Computed values

hexagonal Nb5C2N3 in P-6m2, #187; LDA; DOS within ~0.4 eV of E_F 0.407 states/eV per atom
C15 CaAl2 in Fd-3m, Ge substituting for Al, 1 in 16; LDA (VWN); DOS within ~0.4 eV of E_F 0.493 states/eV per atom
BaGe5 in Imma; vdW-DF-cx; DOS within ~0.4 eV of E_F 0.281 states/eV per atom
Sn3Ge5 in R3; SCAN; DOS within ~0.4 eV of E_F 0.317 states/eV per atom
monoclinic NbMo3Te8 in Pm, #6; PBE+D3(BJ); DOS within ~0.4 eV of E_F 0.348 states/eV per atom
AlCu in P-6m2; LAK (remark: doubtful); DOS within ~0.4 eV of E_F 0.200 states/eV per atom
TaNb4N5 in P-6m2, C substituting for N (site 3 of 3), 20% C; r2SCAN+SOC; DOS within ~0.4 eV of E_F 0.305 states/eV per atom
Ru2Ir2CuAl3 in I-4m2, Ge substituting for Al (site 2 of 2), 8.33% Ge; vdW-DF-C09 (remark: doubtful); DOS within ~0.4 eV of E_F 0.693 states/eV per atom
monoclinic zirconium triselenide in P21/m, #11, neutral interstitial selenium, 32-atom supercell; LDA; DOS within ~0.4 eV of E_F 0.167 states/eV per atom
beta-lithium aluminide in Fd-3m, #227; r2SCAN; DOS within ~0.4 eV of E_F 0.136 states/eV per atom
trigonal HfZr2N3 in P-3m1, #164, sodium-for-hafnium substitution, with 12.5% sodium; PBE; DOS within ~0.4 eV of E_F 0.298 states/eV per atom
cubic CoNi3Si8 in Pm-3m, #221, bismuth-for-silicon substitution, on 1 of 16 sublattice sites; PBE; DOS within ~0.4 eV of E_F 0.285 states/eV per atom
monoclinic Ti4Mo4C5 in Cm, #8, hafnium-for-titanium substitution (site 2 of 3), on 1 of 8 sublattice sites; r2SCAN; DOS within ~0.4 eV of E_F 0.488 states/eV per atom
TaNbAl6 in C2/m, neutral Nb-on-Al antisite (next to 8 Al, 1 Nb and 3 Ta), 24-atom cell; LDA; DOS within ~0.4 eV of E_F 0.331 states/eV per atom
ThCr2Si2-type BaRu2As2 in I4/mmm, #139; PBEsol; DOS within ~0.4 eV of E_F 0.407 states/eV per atom
trigonal NbMo3S7Se in P3m1, #156, neutral vacant sulfur site (site 3 of 7), 36-atom supercell; PBE; DOS within ~0.4 eV of E_F 0.250 states/eV per atom